Simulation summary

The (11-20) face of GaAl4As3Sb2 (R3m) (slab thickness = 8.3 Å) was studied in HSE06, where its electron affinity equals 3.92 eV.
Within LDA, a neutral Se vacancy in a sheet of PdSeO3 (20-atom cell) (remark: doubtful) is found to have a work function of 5.93 eV.
Sn4InSb3Se10 (Pm) was studied in PBEsol, where its formation energy equals -0.33 eV per atom.
Within HSE06@PBE, the (11-20) face of AlBN2 (R3m) (slab thickness = 5.7 Å) is found to have a calculated band gap of 3.90 eV.